First-principles data

Within PBEsol, cubic H6IrNaPb in F-43m, No. 216 is found to have an electron effective mass of 0.48 m₀.

SnBi4S7 in P-3m1 was studied in r2SCAN+SOC (remark: doubtful: the gap is so narrow that the bands may be inverted), where its electron effective mass equals 0.25 m₀.

Ti4PdPt3Ge4 in P-43m was studied in BEEF-vdW, where its electron effective mass equals 0.56 m₀.

Within revTPSS, trigonal AsGaSr in P3m1, No. 156 (remark: doubtful: the gap is so narrow that the bands may be inverted) is found to have an electron effective mass of 0.29 m₀.

Within r2SCAN, rhombohedral In2S3Sb2Se3 in R3m, No. 160 is found to have an electron effective mass of 0.27 m₀.

KTlPb2Cl6 in R3 was studied in r2SCAN, where its electron effective mass equals 0.99 m₀.

Within PBEsol, orthorhombic Cu4K4SSe3 in Imm2, No. 44 (remark: doubtful: the gap is so narrow that the bands may be inverted) is found to have an electron effective mass of 0.07 m₀.

orthorhombic HgSSe2TeZn3 in Pmm2, No. 25 was studied in PBEsol, where its electron effective mass equals 0.06 m₀.

tetragonal K2LiNbO4 in I-4, No. 82 was studied in PBEsol, where its electron effective mass equals 0.68 m₀.

Within r2SCAN, ScCoH6 in R-3m is found to have an electron effective mass of 0.89 m₀.

Al7P5Sb2 in R3m was studied in r2SCAN+SOC (remark: doubtful: the gap is so narrow that the bands may be inverted), where its electron effective mass equals 0.34 m₀.

monoclinic CaGe2O7Zr in C2, No. 5 was studied in r2SCAN+D3(BJ)-ATM, where its electron effective mass equals 0.50 m₀.